Computed values

PBE predicts that a neutral Al-on-N antisite in AlN in F-43m (32-atom cell, Al-rich) has a defect formation energy of 8.51 eV.

HSE06@PBE gives a 2D sheet of InB2N3 in R-3c, No. 167 (2 monolayers) an EA of 2.63 eV.

HSE06@PBE gives the (0001) surface of alpha-quartz SiO2 (9.2-Å-thick slab) a theoretical band gap of 5.50 eV. Experiment gives bulk SiO2 (α-quartz, P3121) a band gap of 8.9 eV.

PET-MAD-S 1.6 (machine-learned potential) gives the (001) surface of Y2Al3As2 in C2/m, No. 12 (21.0-Å-thick slab) a surface formation energy of 0.75 J/m^2.

PBEsol gives tin-site bismuth (BiSn) (site 2 of 2) in Li2Sn5 in P4/mbm, No. 127 (5% Bi-doped) (remark: doubtful) a N(E) within ~0.4 eV of E_F of 0.385 states/eV per atom.

HSE06@PBE gives N substituting for O (site 2 of 4) in GeSi3O8 in C2 (6.25% N) (remark: doubtful) a theoretical maximum bandgap in the neighbourhood of the Fermi energy of 3.067 eV.

PBEsol predicts that a neutral arsenic antisite on the antimony site (AsSb) (next to 4 Ga) in Ga2AlAsSb2 in Imm2, No. 44 (calculated in a cell of 30 atoms) has a mean radial displacement of the defect's first coordination shell (positive outward) of -0.136 Å and a maximum host-atom displacement of 0.148 Å.

PBE predicts that the (100) surface of TaNbP2 in Imm2 (6.7 Å film) has a surface formation energy of 2.61 J/m^2.

PBE gives a neutral magnesium vacancy (VMg) in rutile MgF2 (calculated in a cell of 24 atoms) a mean radial displacement of the defect's first coordination shell (positive outward) of 0.167 Å and a maximum host-atom displacement of 0.187 Å.

PBEsol predicts that the (10-10) surface of NbCu in P63/mmc (10.3 Å film) has a surface formation energy of 1.32 J/m^2.

PBE+D3(BJ) gives a 2D sheet of 2H-VS2 (3 monolayers) a vacuum work function of 5.98 eV.

PET-MAD-S 1.6 (machine-learned potential) predicts that Y2Sc2InN5 in I4/mmm, No. 139 has a bulk modulus K of 166 GPa.